Calculated properties

According to BEEF-vdW, Ge2La3Pt4 in C2/m (remark: doubtful: it includes the strain energy of another functional's geometry) has a ΔHf of -1.05 eV atom⁻¹.

According to DFT-HSE06, a S dopant on a P site (next to 1 Al and 3 In) in Al5As5In2P2 in R3m (dopant: S, 12.5%) has a theoretical widest DOS gap near the Fermi level EF of 1.293 eV and a theoretical HOMO-LUMO energy gap ΔEHL of 0.000 eV.

At the DFT-PBEsol level, Sc3AlTe6 in R-3 shows an atomic volume of 27.4 Å³/atom.

At the DFT-PBEsol level, the (100) surface of antiperovskite GeOSr3 in Pnma (film thickness 14.2 Å) shows a conduction band minimum below the vacuum level of 1.85 eV.

At the MGGAC level, the (100) surface of Al2Ta3 in P4/mbm (film thickness 10.4 Å) shows a density of states within about 0.2 eV of the Fermi energy of 0.601 states/eV per atom.

At the DFT-PBEsol level, Ni2YZn4 in I4/mmm shows an elastic stiffness coefficient c33 of 259.0 GPa, an elastic stiffness coefficient c44 of 46.42 GPa, an isotropic Poisson ratio (VRH) of 0.307, an aggregate compressional wave velocity VP of 4.982 km s⁻¹, a polycrystalline transverse sound velocity of 2.627 km s⁻¹ and a Debye temperature ΘD from the average sound velocity of 361.0 K.

At the EV93 level, the (100) surface of Cl3Rb in P-1 (film thickness 5.5 Å) shows an ionization potential (IP) of 6.70 eV.

According to PBEsol+D3(BJ), a neutral vacant In site (site 4 of 5) in As4GaIn5Sb2 in Pmm2 (24-site supercell, all Δμ = 0 relative to the elemental phases) (remark: doubtful: it includes the strain energy of another functional's geometry) has a formation energy of 2.55 eV.

At the PBEsol+DMFT level, CoNiRu in Pmm2 shows a max. long-lived d moment (PM state) of 0.853 Bohr magnetons, a maximum instantaneous local moment of a d shell of 1.651 Bohr magnetons and a mass enhancement factor of 1.969.

At the vdW-DF2 level, a neutral Ge vacancy (site 1 of 2) in SrLaIr4Ge4 in P4/mmm (30-atom cell, from the pure elements) (remark: doubtful: it includes the strain energy of another functional's geometry) shows a formation energy of 0.72 eV.

At the PET-OMat-S (machine-learned potential) level, RhTi3W2 in P4/mmm shows an atomic volume of 15.7 Å³/atom.

At the N12-SX level, BaSr in I41/amd shows a theoretical bandgap of 0.00 eV.

At the DFT-r2SCAN level, W2Ir3Co3 in P-6m2 shows a density of states within about 0.4 eV of the Fermi energy of 0.542 states/eV per atom, a DOS spin polarization near EF of -5.83 % and a highest spin magnetic moment among all atomic sites of 1.308 Bohr magnetons.

According to SevenNet-0 (machine-learned potential), SrAu3Sn3 in Pmmn (remark: doubtful: it relaxed to a cell whose proportions differ from the given one's by over 8%) has a ΔHf of -0.47 eV atom⁻¹.

According to B3LYP, Al3BGa2N6 in R3 has a theoretical widest DOS gap near the Fermi level EF of 5.239 eV and a theoretical HOMO-LUMO energy gap ΔEHL of 5.239 eV.

At the r2SCAN+D4 level, a Cu dopant on a Hg site (next to 1 Cl and 1 P) in Cl2Hg2P in C2/m (1 out of 12) shows a net μ_spin per cell of 1 Bohr magnetons and a highest spin magnetic moment among all atomic sites of 0.495 Bohr magnetons.

At the DFT-PBEsol level, a vanadium dopant on a Nb site (site 1 of 2) in C5HfNb2Si2 in Cm (1 out of 6) shows a density of states within about 0.4 eV of the Fermi energy of 0.362 states/eV per atom.

At the mBEEF level, a neutral interstitial He atom in As3CsMg2Zn2 in Pmmm (32-site supercell, all Δμ = 0 relative to the elemental phases) (remark: doubtful: it includes the strain energy of another functional's geometry) shows a formation energy of 0.71 eV.

According to mBEEF, the (010) surface of Sc6SnZn5 in Cmmm (film thickness 21.3 Å) (remark: doubtful: it includes the strain energy of another functional's geometry) has a γ_surf of 1.42 J/m2.

At the PET-OMat-S (machine-learned potential) level, a neutral Fe-on-Ni antisite defect (site 1 of 3) in CoFe3Ni8 in Cmmm (24-site supercell, all Δμ = 0 relative to the elemental phases) shows a formation energy of 0.24 eV.

According to DFT-r2SCAN, the (100) surface of MnNi2Zn in I4/mmm (film thickness 5.6 Å) has a workfunction of 4.45 eV.

According to DFT (LDA), AlGeLiO6Si in P2 has an electron effective mass of 0.52 m0.

According to HSE12, Cl8F4K3Rb in I4/mmm (remark: doubtful: it includes the strain energy of another functional's geometry) has an energy relative to the composition-weighted average of RbCl2F and KCl2F in their P4/mmm forms of 1.346 meV per atom.

At the r2SCAN+rVV10 level, MnRu2Ta3 in P4/mmm shows an atomic volume of 15.1 Å³/atom.

At the DFT-PBEsol level, a neutral vacant Nb site (site 2 of 4) in Nb15Ti in Pm-3m (supercell of 32 atoms) shows a density of states within about 0.4 eV of the Fermi energy of 1.301 states/eV per atom.

At the SevenNet-l3i5 (machine-learned potential) level, CaFeO3 in Pnma shows an atomic volume of 11.2 Å³/atom.

According to DFT-r2SCAN, the (100) surface of F4Tl2Zn in I4/mmm (film thickness 4.1 Å) has a conduction band minimum below the vacuum level of 2.06 eV.

At the DFT-r2SCAN level, Zr substituting for La in NaLaFeWO6 in P21 (1 in 4) shows a cell length a of 5.438 Å, a unit-cell parameter b of 5.524 Å, a unit-cell parameter c of 7.915 Å, an average distance from the dopant site to its 8 nearest neighbors of 2.322 Å and an atomic volume change ΔΩ/Ω0 of -1.629 %.

At the AM05 level, BrCsI2K2 in Cmmm (remark: doubtful: it includes the strain energy of another functional's geometry) shows a ΔHf of -1.60 eV atom⁻¹.

At the DFT-r2SCAN level, a Si dopant on a C site (site 4 of 4) in C8Ta7V in P-1 (1 out of 16) shows a substitution energy of 2.85 eV.

According to PET-OMat-S+D3(BJ) (machine-learned potential), Hf2Zr2SnS10 in C2/m (remark: without LO-TO splitting) has a top zone-centre optical mode of 342 cm^-1.

According to HSEsol, the (100) surface of MoTa2 in C2/m (film thickness 8.0 Å) (remark: doubtful: it includes the strain energy of another functional's geometry) has a γ_surf of 3.45 J/m2.